At the RPA+ on HSE06's orbitals level, diffusion of yttrium-site zinc via yttrium vacancies in Y2O3 (bixbyite, charge state -4) (remark: The guest and the vacancy have formal charges of one sign, so they may repel, and be kept together only by the definition; this method missed its lab check) shows an E_mig for diffusion in three dimensions of 2.45 eV.
At the r²SCAN with HSE06 band edges level, selenium on the sulfur site (Se(S)) in orthorhombic LaS2 (growth environment most conducive to this defect, lattice site 4c (0.1, 0.25, 0.66)) shows a formation energy with the Fermi level at midgap of 0.06 eV.
At the hybrid DFT (HSE06) level, a fluorine-site vacancy (V(F)) in Sb3O4F (space group P21/c, monoclinic) (remark: further charges may be stable) shows a (-1/+1) charge transition level above the VBM of 2.78 eV and a (-1/+1) charge transition level below the CBM of 1.21 eV.
At the r²SCAN+rVV10 level, BaSrCa2S4 (space group Imma, orthorhombic) shows a calculated smallest direct band-gap energy Eg,dir of 2.50 eV.
According to r²SCAN+rVV10, the F–O antisite pair in C20H20F6O4PS12 (space group P-1, triclinic) (charge: 0) has a site-exchange energy for two neighboring atoms of 2.86 eV.
At the r²SCAN with HSE06 band edges level, B on Ge's site in Ge5Si11 (space group Cm) (site 2a at 0.53 0 0.61, in the growth that favours it most) shows a formation energy E_f of the defect with charge 0 for a Fermi level at the top of the valence band of 1.12 eV and a formation energy E_f of the defect with charge -1 for a Fermi level at the top of the valence band of 1.15 eV.
At the hybrid DFT (HSE06) level, As (space group Cmce, orthorhombic) shows a calculated Eg (monolayer) of 1.41 eV.
According to r²SCAN with HSE06 band edges, interstitial Li in Li2Mg2(SO4)3 (space group Pbcn) (in the growth that favours it most) (remark: further charges may be stable) has a formation energy E_f of the defect with charge +1 for a Fermi level at the top of the valence band of -2.71 eV.
At the DFT (r2SCAN) level, Ge(i) diffusion in LaAlO3 (space group R-3c, rhombohedral) (rhombohedral, charge state 0) (remark: r2SCAN's barrier changed by -0.39 eV from the smaller supercell to the larger, so it may not be converged in the cell's size) shows a barrier to long-range migration in three dimensions of 1.69 eV.
At the DFT (r2SCAN) level, the Mo–Zn antisite pair in beta-ZnMoO4 (charge: 0) shows a site-exchange energy for two neighboring atoms of 3.27 eV.
According to DFT (r2SCAN), a Bi3AuO6(1 1 0) slab (space group P2/m, monoclinic) (outermost layer O, subsurface O and O, from the bulk band edges) has a CBM depth below vacuum of 4.11 eV.
According to hybrid DFT (HSE06), a CuRhSiS4(1 0 1) slab (space group Imma, orthorhombic) (outermost layer Cu, subsurface 3 S, from the bulk band edges) has an ionization potential of 6.53 eV.
According to r²SCAN with HSE06 band edges, a phosphorus-site vacancy (V(P)) in YZnPO (space group R-3m, rhombohedral) has a (-3/-2) charge transition level above the VBM of 1.41 eV and a (-3/-2) charge transition level below the CBM of 0.63 eV.
According to hybrid DFT (HSE06), Te on Bi's site in Bi3(TeO6)(BO3) (space group P63) has a (-3/+1) charge transition level above the VBM of 2.84 eV and a (-3/+1) charge transition level below the CBM of 1.19 eV.
When MnTe2 (Pa-3) is measured, the formation enthalpy is -125.6 kJ/mol. At the r²SCAN+rVV10 level, MnTe2 (space group P-3m1, trigonal) shows an enthalpy of formation of -0.41 eV per atom.
At the hybrid DFT (HSE06) level, I on Te's site in RuAsTe (space group P21/c) (remark: further charges may be stable) shows a (0/+1) charge transition level above the VBM of 1.62 eV and a (0/+1) charge transition level below the CBM of 0.02 eV.
At the r²SCAN+rVV10 level, an YI3(10-11) slab (space group R-3, rhombohedral) (outermost layer I, subsurface I and Y) shows a surface relaxation Δz of the outer I atoms (relative to the slab center, outward positive) of 0.33 Å.
According to DFT (r2SCAN), the magnesium–vacancy complex (Mg(Sc)–V(O)) in C-type Sc2O3 (remark: at or just beyond a band edge in HSE06) has a (-2/-1) charge transition level above the VBM of 4.81 eV.
According to DFT (r2SCAN), an isolated In solute atom in η2-CuAl (remark: it replaces Al; with a chemical potential of -0.26 eV for the replaced atom) has a solution energy relative to the elemental solute of 0.34 eV.
At the DFT (r2SCAN) level, the (100) surface of Ti3As (space group P42/n) (ending in Ti over As and Ti) shows a workfunction of 3.58 eV.
At the DFT (r2SCAN) level, a Bi6NbO12(11-20) slab (space group R-3, rhombohedral) (outermost layer Bi, subsurface O and O) shows a workfunction of 5.24 eV.
At the r²SCAN+rVV10 with HSE06 band edges level, an oxygen-site vacancy (V(O)) in WOF4 (space group I4, tetragonal) (remark: further charges may be stable) shows a (+1/+2) charge transition level above the VBM of 3.17 eV and a (+1/+2) charge transition level below the CBM of 3.11 eV.
According to r²SCAN with HSE06 band edges, Ga on Sc's site in Sc3Ga5O12 (space group Ia-3d) (in the growth that favours it most) has a formation energy with the Fermi level at midgap of 1.41 eV.
According to r²SCAN+U, the (1 0 1) surface plane of BaMnO(BO3) (space group Pnma, orthorhombic) (outermost layer O (out of BaO3), subsurface B, Ba, BaO2 (out of BaO3) and O) has a local moment on the manganese atoms nearest the surface of 3.27 μ_B.